Br3 Cs1 Tl1 (Pm-3m, No. 221), uniaxially strained by +1.5% along [110]; GGA-PBE; DOS near EF (about ±0.2 eV): 0.244 states/eV per atom; strain energy per atom: 0.401 meV atom⁻¹; uniaxial stress (tension positive): 0.235 GPa
AgMn4O8 (R-3m); PET-OMat-S (machine-learned potential); min. optical phonon freq. at Γ (imag. as negative): -260.6 cm-1
Ag3 Co1 (Pmm2, No. 25), uniaxially strained by -1.5% along [100]; GGA-PBEsol; volume per atom: 15.1 Å3/atom
Pt1 S2 (P-3m1, No. 164), uniaxially strained by +1.6% along [1-100]; PET-MAD-S 1.6+D3(BJ) (machine-learned potential) (remark: doubtful: it relaxed to a cell whose proportions differ from the given one's by over 8%); strain energy per atom: 2.073 meV atom⁻¹; uniaxial stress (tension positive): 2.235 GPa
CsCl-type RuAl; SevenNet-0 (machine-learned potential); ΔHf: -0.69 eV atom⁻¹; vs experiment: formation enthalpy = -120 kJ/mol
Au3 Zn1 (Pm-3m, No. 221); r2SCAN+rVV10; theoretical Eg: 0.00 eV
W3MoSi8 (C2/m), -1.5% biaxial strain in the (001) plane; GGA-PBEsol; DOS near EF (about ±0.4 eV): 0.124 states/eV per atom; strain energy per atom: 10.74 meV atom⁻¹; direction-averaged in-plane stress σip (positive for tension): -8.760 GPa
C3 Ta2 Ti1 (P-3m1, No. 164), -0.75% (11-20) biaxial strain; GGA-PBE; strain along the (11-20) plane normal: 0.441 %
Al1 Bi1 O3 (R3m, No. 160), -1% (0001) biaxial strain; HSE06@PBE; theoretical smallest valence-to-conduction band gap at the same k-point: 4.044 eV
PNbS4 (I-4); GGA-PBEsol; min. optical phonon freq. at Γ (imag. as negative): 98.46 cm-1
Ge1 Si1 (R-3m, No. 166); GGA-PBE; cell parameter a: 3.967 Å; lattice parameter c: 19.45 Å; mass per unit volume: 3.785 g/cm^3; mean distance to the closest neighbouring atom: 2.420 Å; shortest interatomic distance involving Si: 2.409 Å
Cs1 Re1 S4 (I41/amd, No. 141); MACE-MPA-0+D3(BJ) (machine-learned potential); bulk modulus K: 20 GPa